Computed values

Task: estimate the harmonic transition-state theory on optB88-vdW//rev-vdW-DF2 result for the reaction CH2C(O)CHC(C)O* → CH2C(O)CHCO* + C* on Rh(100) (remark: the same calculation in rev-vdW-DF2 missed its lab check on barriers).
Answer: log10 k_f(200 °C) in s⁻¹ 3.5, log10 k_f(300 °C) in s⁻¹ 5.3, log10 k_f(400 °C) in s⁻¹ 6.5 and base-10 logarithm of the per-site reverse rate constant in s⁻¹ at 300 °C and unit coverages -2.6

Q: What does harmonic transition-state theory on r2SCAN+rVV10//rev-vdW-DF2 give for RuF₅* dissociation to RuF₄* + F* on F/Ru(0001) with an initial coverage of 11.8 F atoms/nm² (surface cell area 1.02 nm²) (remark: the same calculation in rev-vdW-DF2 missed its lab check on clean surfaces' barriers; an adsorbed state may be short-lived; the barrier may be too high, as the path starts above the reactants' lowest state; may be too fast, as any rise to the separated fragments isn't counted)?
A: The log10 k_f(200 °C) in s⁻¹ is 6.1, the log10 k_f(300 °C) in s⁻¹ is 7.5 and the log10 k_f(400 °C) in s⁻¹ is 8.6.

Task: estimate the harmonic transition-state theory on rev-vdW-DF2 result for transfer of CH₂CH from adsorbed Ir(CH₂CH) to the Ir(100) surface, leaving an Ir adatom (remark: this method missed its lab check on barriers).
Answer: log10 k_f(200 °C) in s⁻¹ 8.8, log10 k_f(300 °C) in s⁻¹ 9.5, log10 k_f(400 °C) in s⁻¹ 10.0 and base-10 logarithm of the per-site reverse rate constant in s⁻¹ at 300 °C and unit coverages 6.8

Q: What does harmonic transition-state theory on optB88-vdW//rev-vdW-DF2 give for the reaction MoCp(CO)2(NO)* + O* → MoCp(CO)(NO)* + CO2* on Mo(110) precovered with 11.4 O per nm² (surface cell area 1.75 nm²) (remark: the same calculation in rev-vdW-DF2 missed its lab check on clean surfaces' barriers; the layer rearranges into a higher form than its reference, and a lower one may exist; the layer rearranges into a lower form than its reference; the layer has a lower arrangement that the search missed; may be too fast, as any rise to the separated fragments isn't counted)?
A: The base-10 logarithm of the per-site forward rate constant in s⁻¹ at 200 °C and unit coverages is -8.5, the base-10 logarithm of the per-site forward rate constant in s⁻¹ at 300 °C and unit coverages is -4.6 and the base-10 logarithm of the per-site forward rate constant in s⁻¹ at 400 °C and unit coverages is -1.9.

Q: What does harmonic transition-state theory on optB88-vdW//rev-vdW-DF2 give for the bond-breaking step that turns adsorbed Al(C₂H₅)F into adsorbed Al(C₂H₅) plus fluorine adatom on Al/Ru-terminated RuAl(110) (remark: the same calculation in rev-vdW-DF2 missed its lab check on barriers)?
A: The log10 k_f(200 °C) in s⁻¹ is 8.3, the log10 k_f(300 °C) in s⁻¹ is 9.2, the log10 k_f(400 °C) in s⁻¹ is 9.8 and the base-10 logarithm of the per-site reverse rate constant in s⁻¹ at 300 °C and unit coverages is 13.1.

Task: estimate the harmonic transition-state theory on RPBE//rev-vdW-DF2 result for AlH(CH₃)₂I* → Al(CH₃)₂I* + H* on η2-CuAl(001) (Al/Cu-terminated, axis convention b < c < a) (remark: the barrier may be too low, as DFT didn't follow the whole path).
Answer: log10 k_f(200 °C) in s⁻¹ 2.3, log10 k_f(300 °C) in s⁻¹ 4.0, log10 k_f(400 °C) in s⁻¹ 5.2 and base-10 logarithm of the per-site reverse rate constant in s⁻¹ at 300 °C and unit coverages 6.0

Task: estimate the harmonic transition-state theory on rev-vdW-DF2 result for the reaction MoF2* → MoF* + F* on Mo/Si-terminated tetragonal MoSi2(110) (remark: this method missed its lab check on barriers).
Answer: log10 k_f(200 °C) in s⁻¹ 5.0, log10 k_f(300 °C) in s⁻¹ 6.4, log10 k_f(400 °C) in s⁻¹ 7.4 and base-10 logarithm of the per-site reverse rate constant in s⁻¹ at 300 °C and unit coverages 8.7

Task: estimate the harmonic transition-state theory on optB88-vdW//rev-vdW-DF2 result for the reaction CH3CH2CH3* → CH3CHCH3* + H* on Al/Cu-terminated θ-CuAl2(101) (remark: the same calculation in rev-vdW-DF2 missed its lab check on barriers).
Answer: log10 k_f(200 °C) in s⁻¹ -2.8, log10 k_f(300 °C) in s⁻¹ -0.3, log10 k_f(400 °C) in s⁻¹ 1.6, base-10 logarithm of the per-site reverse rate constant in s⁻¹ at 300 °C and unit coverages 1.7 and log10 of the reactive sticking coefficient at 300 °C -12.4